DFT results

Q: What does the study of adsorption in HSE06+D4 (starting from r2SCAN's structures) give for a (001) slab of ScNbO4 (No. 12)?
A: The adsorption energy E_ads of OH calculated using HSE06 with the D4 dispersion correction is 2.16 eV.

Q: What does the study of adsorption in HSE06+D4 (starting from r2SCAN's structures) give for a (110) slab of PrMnO4 (No. 141) (slab: large)?
A: The adsorption energy E_ads of OH calculated using HSE06 with the D4 dispersion correction is 1.873 eV.

Q: What does the study of adsorption in HSE06+D4 (starting from r2SCAN's structures) give for a (210) slab of CaZn11 (No. 141)?
A: The adsorption energy E_ads of OH calculated using HSE06 with the D4 dispersion correction is -1.10 eV, the energy change on chlorine adsorption using the HSE06 hybrid functional with Grimme's D4 dispersion is -1.91 eV and the E_ads(Cl) − E_ads(OH) (HSE06+D4) is -0.81 eV.